Simulation summary

HSE06 predicts that Ga2CO (P-4m2, no. 115) has a calculated minimum direct band gap of 1.957 eV.

HSE06 predicts that Zn5S4Se (R3m) has a calculated minimum direct band gap of 2.662 eV and a directionally averaged hole effective mass (harmonic mean) of 0.436 m₀.

TASK predicts that ZrCd2O4 (Pbam, no. 55) has a calculated minimum direct band gap of 2.922 eV.

evGW0@r²SCAN predicts that Li2ScTlS2Se2 (P1) (-2.25% uniaxial strain along [010]) has a calculated minimum direct band gap of 3.528 eV.

HSE06 gives KAsF4 (C2, no. 5) ((001) biaxial strain, ε_∥ = +1.5%, ε_⊥ = 0) a calculated minimum direct band gap of 6.449 eV.

optB88-vdW predicts that AuLiH2 (R-3m, no. 166) (under uniaxial strain of +3% in the [0001] direction, other dimensions fixed) has a calculated minimum direct band gap of 0.909 eV.

HSE06 gives CaAsO2Cl (P21/m) a calculated minimum direct band gap of 5.425 eV.

N12 predicts that GaAl2N2P (P21) has a calculated minimum direct band gap of 2.901 eV.

vdW-DF2 predicts that RhRbSe2 (R3m, no. 160) (constrained to the RbRhS2 lattice) has a calculated minimum direct band gap of 0.973 eV.

PBEsol predicts that Ca3BBiO3 (P63/mmc, no. 194) (constrained to the Ca3BSbO3 lattice) has a calculated minimum direct band gap of 2.030 eV.

HSE06+D3 predicts that GaSbSe4 (P-42c, no. 112) (constrained to the GaPSe4 lattice) has a calculated minimum direct band gap of 2.060 eV.

r²SCAN+rVV10 gives PbSr4O5 (I4, no. 79) a calculated minimum direct band gap of 3.472 eV.